dissociation of MoO((CH3)3CN)* into Mo((CH3)3CN)* and O* on the Mo(110) surface; harmonic transition-state theory on optB88-vdW//rev-vdW-DF2 (remark: the same calculation in rev-vdW-DF2 missed its lab check on barriers; a ligand is bound by another atom than usual; the saddle has no imaginary mode on a rigid slab; the barrier may be too low, as DFT didn't follow the whole path; an earlier saddle may be higher); log10 of the forward rate constant in s⁻¹ at 200 °C 8.5; log10 of the forward rate constant in s⁻¹ at 300 °C 9.4; log10 of the forward rate constant in s⁻¹ at 400 °C 10.0
dissociation of adsorbed HCHO into CH2* and O* on Si-terminated TaSi2(10-12); harmonic transition-state theory on r²SCAN+rVV10//rev-vdW-DF2 (remark: the same calculation in rev-vdW-DF2 missed its lab check on barriers; the surface itself rearranges); log10 of the forward rate constant in s⁻¹ at 200 °C 4.3; log10 of the forward rate constant in s⁻¹ at 300 °C 5.9; log10 of the forward rate constant in s⁻¹ at 400 °C 7.0; log10 of the site-normalized backward rate constant in s⁻¹ at unit coverages, 300 °C -7.0; reactive sticking coefficient at 300 °C (log10) 0.0
the reaction SiH4* → SiH3* + H* on Si-terminated tetragonal MoSi2(112) precovered with 14.5 F per nm², 1.24 nm² cell; harmonic transition-state theory on rev-vdW-DF2 (remark: this method missed its lab check on clean surfaces' barriers; the surface itself rearranges; the layer has a lower arrangement that the search missed; the barrier may be too high, as the path starts above the reactants' lowest state; the saddle has no imaginary mode on a rigid slab; the layer rearranges into a higher form than its reference, and a lower one may exist; may include a further rebuilding of the surface); log10 of the forward rate constant in s⁻¹ at 200 °C -1.9; log10 of the forward rate constant in s⁻¹ at 300 °C 0.3; log10 of the forward rate constant in s⁻¹ at 400 °C 1.8
CH2NH2(a) → CH2NH(a) + H(a) on RhAl(110)-Al/Rh; harmonic transition-state theory on RPBE//rev-vdW-DF2; log10 of the forward rate constant in s⁻¹ at 200 °C 3.7; log10 of the forward rate constant in s⁻¹ at 300 °C 5.3; log10 of the forward rate constant in s⁻¹ at 400 °C 6.5; log10 of the site-normalized backward rate constant in s⁻¹ at unit coverages, 300 °C 5.3
MoF6* → MoF5* + F* on the Mo/N-terminated β-Mo2N(001) surface; harmonic transition-state theory on optB88-vdW//rev-vdW-DF2 (remark: the same calculation in rev-vdW-DF2 missed its lab check on barriers; the barrier may be too low, as DFT didn't follow the whole path); log10 of the forward rate constant in s⁻¹ at 200 °C 10.3; log10 of the forward rate constant in s⁻¹ at 300 °C 10.6; log10 of the forward rate constant in s⁻¹ at 400 °C 10.9; log10 of the site-normalized backward rate constant in s⁻¹ at unit coverages, 300 °C -7.9; reactive sticking coefficient at 300 °C (log10) 0.0
dissociation of adsorbed CHOH into HCO* and H* on Al-terminated Al3Ta(110); harmonic transition-state theory on r²SCAN+rVV10//rev-vdW-DF2 (remark: the same calculation in rev-vdW-DF2 missed its lab check on barriers); log10 of the forward rate constant in s⁻¹ at 200 °C 4.0; log10 of the forward rate constant in s⁻¹ at 300 °C 5.6; log10 of the forward rate constant in s⁻¹ at 400 °C 6.7
the reaction CH3C(CH2)C(C)CH2* → CH2C(C)C(CH2)CH2* + H* on Ru(10-15); harmonic transition-state theory on rev-vdW-DF2 (remark: this method missed its lab check on barriers); log10 of the forward rate constant in s⁻¹ at 200 °C 6.2; log10 of the forward rate constant in s⁻¹ at 300 °C 7.3; log10 of the forward rate constant in s⁻¹ at 400 °C 8.1; log10 of the site-normalized backward rate constant in s⁻¹ at unit coverages, 300 °C 6.1
surface reaction CH3CH2CH2C_ads → CH3CH2CHC_ads + H_ads on single-crystal Ir(111); harmonic transition-state theory on r²SCAN+rVV10//rev-vdW-DF2 (remark: the same calculation in rev-vdW-DF2 missed its lab check on barriers); log10 of the forward rate constant in s⁻¹ at 200 °C 7.1; log10 of the forward rate constant in s⁻¹ at 300 °C 8.1; log10 of the forward rate constant in s⁻¹ at 400 °C 8.8; log10 of the site-normalized backward rate constant in s⁻¹ at unit coverages, 300 °C 6.2
surface reaction CH2CHCHC_ads → CHCHCHC_ads + H_ads on single-crystal Rh(111); harmonic transition-state theory on r²SCAN+rVV10//rev-vdW-DF2 (remark: the same calculation in rev-vdW-DF2 missed its lab check on barriers; the slab's lower magnetic state isn't used); log10 of the forward rate constant in s⁻¹ at 200 °C 8.1; log10 of the forward rate constant in s⁻¹ at 300 °C 8.9; log10 of the forward rate constant in s⁻¹ at 400 °C 9.5; log10 of the site-normalized backward rate constant in s⁻¹ at unit coverages, 300 °C 6.7
the reaction CH2N* → HCN* + H* on Ni(111); harmonic transition-state theory on r²SCAN+rVV10//rev-vdW-DF2 (remark: the same calculation in rev-vdW-DF2 missed its lab check on barriers); log10 of the forward rate constant in s⁻¹ at 200 °C 5.7; log10 of the forward rate constant in s⁻¹ at 300 °C 7.0; log10 of the forward rate constant in s⁻¹ at 400 °C 8.0; log10 of the site-normalized backward rate constant in s⁻¹ at unit coverages, 300 °C 4.6
dissociation of SiH3OC(CH3)(CHC(CH3)(O))* into acac* and SiH3* on Ru/Si-terminated RuSi(110) (CsCl structure), acac: acetylacetonate; harmonic transition-state theory on r²SCAN+rVV10//rev-vdW-DF2 (remark: the same calculation in rev-vdW-DF2 missed its lab check on barriers; a lower, chelated state may have been missed; it probably has a faster way to split); log10 of the forward rate constant in s⁻¹ at 200 °C 4.0; log10 of the forward rate constant in s⁻¹ at 300 °C 5.6; log10 of the forward rate constant in s⁻¹ at 400 °C 6.7
surface reaction Al(N(CH3)2)I2(ads) → AlI2(ads) + N(CH3)2(ads) on Al3Sc(111), Al/Sc-terminated; harmonic transition-state theory on optB88-vdW//rev-vdW-DF2 (remark: the same calculation in rev-vdW-DF2 missed its lab check on barriers); log10 of the forward rate constant in s⁻¹ at 200 °C 4.4; log10 of the forward rate constant in s⁻¹ at 300 °C 6.1; log10 of the forward rate constant in s⁻¹ at 400 °C 7.2; log10 of the site-normalized backward rate constant in s⁻¹ at unit coverages, 300 °C 9.8; reactive sticking coefficient at 300 °C (log10) 0.0